Calculated properties

According to LDA, wurtzite Zn0.67Mg0.33O with Na on 8.33% of the cation sites and compensating vacancies on 4.17% of the O sites (stress-free, one quasi-random Zn28Mg16Na4O46 cell) (remark: not checked against measurements) has a longitudinal sound speed along c at open circuit of 6.40 km/s.
According to GGA-PBEsol, wz-ZnS with a cation-site Cd concentration of 50% (0 GPa, Zn24Cd24S48 quasirandom supercell, single configuration) (remark: not checked against measurements) has a longitudinal sound speed along c at open circuit of 5.06 km/s.
At the r²SCAN level, wz-ZnO with a cation-site Cd concentration of 8.33% ((0001) film, equibiaxial strain 0%, one SQS realization, cell contents Zn44Cd4O48) (remark: not checked against measurements) shows a longitudinal sound speed along c at open circuit of 6.23 km/s.
According to HSE, wz-GaN with a cation-site Fe concentration of 4.17% (0 GPa, Ga46Fe2N48 quasirandom supercell, single configuration) (remark: not checked against measurements) has a longitudinal sound speed along c at open circuit of 8.13 km/s.
According to LDA, wz-ZnS with a cation-site Mg concentration of 4.17% (0 GPa, Zn46Mg2S48 quasirandom supercell, single configuration) (remark: not checked against measurements) has a longitudinal sound speed along c at open circuit of 6.14 km/s.